Ba2AlO3Br (P4/nmm)
functional: r²SCAN
theoretical density: 5.480 g/cm³
⟨dNN⟩: 2.324 Å
unit cell dimension a: 3.938 Å
lattice constant c: 16.79 Å
average Al-site bond length (5 nearest neighbors): 1.958 Å

linzhiite (iron disilicide), -2.4% (001) biaxial strain
functional: SG4
remark: without LO-TO splitting
highest-frequency Γ mode without LO–TO splitting: 553 cm⁻¹

Pb5S2Se2Te (R3m)
functional: PET-OMat-S (machine-learned potential)
minimum optical phonon frequency ω_min at the Γ point (imaginary modes negative): 13.64 cm⁻¹

magnesium telluride (R3m)
functional: PBEsol
minimum optical phonon frequency ω_min at the Γ point (imaginary modes negative): 29.18 cm⁻¹
direction-averaged optical dielectric constant: 5.603
direction-averaged n(0): 2.367
extraordinary minus ordinary refractive index: 0.013

La2Rh3Ge (R-3m), -4.5% (0001) biaxial strain
functional: PBEsol
density of electronic states g(E) within roughly 0.2 eV on either side of the Fermi level: 0.607 states/eV per atom
strain energy per atom: 55.75 meV per atom
average in-plane stress (σxx + σyy)/2 (tensile > 0): -11.45 GPa

In2GaAlSb3As (P1)
functional: HISS
calculated Vickers hardness (empirical relation): 5.079 GPa
polycrystalline longitudinal elastic wave velocity vl: 4.376 km s⁻¹
polycrystalline transverse sound velocity: 2.504 km s⁻¹
Debye characteristic temperature from elastic data: 267.6 K

D022 VPd3 (I4/mmm), -2% biaxial strain in the (001) plane
functional: AM05+SOC
density of electronic states g(E) within roughly 0.2 eV on either side of the Fermi level: 0.859 states/eV per atom
largest atomic spin magnetic moment: 0.410 Bohr magnetons
max. abs. orbital moment on a single atom: 0.005 Bohr magnetons

Au3Ga2 (P-3m1)
functional: r²SCAN
remark: without LO-TO splitting
highest-frequency Γ mode without LO–TO splitting: 175 cm⁻¹

MgScIrCu (F-43m)
functional: mBEEF
average volume per atom: 15.8 Å³/atom

CsRb2MgCl5 (Immm)
functional: LDA
ΔEf: -2.16 eV per atom

Ag3NbSeTe3 (R3m)
functional: WC
computed energy band gap: 0.17 eV

Sn2S3Se (P-1), +0.8% (100) biaxial strain
functional: r²SCAN+D3(BJ)-ATM
strain energy per atom: 1.435 meV per atom
average in-plane stress (σxx + σyy)/2 (tensile > 0): 1.160 GPa

SnSbO2I (I4mm)
functional: HSE06
computed minimum direct band gap: 2.476 eV

fluorine (Fmmm), external pressure of 2 GPa
functional: HSE06+D3
remark: doubtful: two programs disagree under rVV10
unit cell dimension a: 3.032 Å
b lattice parameter: 4.959 Å
lattice constant c: 7.005 Å
theoretical density: 2.396 g/cm³
⟨dNN⟩: 1.388 Å
shortest bond length from F to its first coordination sphere: 1.388 Å
experiment: F2 (solid) at ambient pressure: density = 1.9 g/cm³

tantalum arsenide (I41md)
functional: PET-OMat-S (machine-learned potential)
average volume per atom: 17.6 Å³/atom

AgMn2GaTe4 (I-42m)
functional: optB88-vdW
remark: not the ground state; doubtful: it includes the strain energy of another functional's geometry
ΔEf: -0.12 eV per atom

Ta2GeC (P63/mmc)
functional: HSE06
minimum optical phonon frequency ω_min at the Γ point (imaginary modes negative): 79.89 cm⁻¹

Mg2Si2P3As (C2)
functional: PBEsol
remark: without LO-TO splitting
highest-frequency Γ mode without LO–TO splitting: 474 cm⁻¹

Sr4SSe3 (P4/mmm)
functional: PBEsol
computed minimum direct band gap: 2.040 eV

Mg2Pd (I4/mmm), on the lattice of Ti2Pd
functional: r²SCAN+SOC
density of electronic states g(E) within roughly 0.2 eV on either side of the Fermi level: 0.318 states/eV per atom
average electron speed at the Fermi level: 8.828 10⁵ m/s

CsZnInF6 (P312)
functional: PBEsol
electron band mass: 0.61 m0

TiPb2O6 (P-31m)
functional: r²SCAN
average volume per atom: 12.3 Å³/atom

Al4N3P (Pm), +1.5% (001) biaxial strain
functional: HISS
remark: without LO-TO splitting
highest-frequency Γ mode without LO–TO splitting: 740 cm⁻¹

SrSn2 (Pnma)
functional: PBEsol
theoretical density: 5.850 g/cm³
⟨dNN⟩: 3.101 Å
unit cell dimension a: 9.156 Å
b lattice parameter: 6.977 Å
lattice constant c: 11.55 Å
average distance d_avg from Sr to the 9 nearest atoms: 3.466 Å